DFT results

m-hafnia, Nb incorporated on the Hf sublattice complexed with a N interstitial defect, charge +1, spin 1/2, about C1 symmetry, nucleus: Nb with 7 O at 1.98 to 2.29 Å and 1 N at 2.09 Å, part of the defect, 2.09 Å from the atom with the most spin by HSE (remark: transition-metal guests' couplings missed their lab check; this charge is never the stable one) => ⁹³Nb Fermi contact hyperfine coupling a_iso -25.8 MHz, dipolar ⁹³Nb hyperfine coupling T (A∥ = A_iso + 2T) 2.44 MHz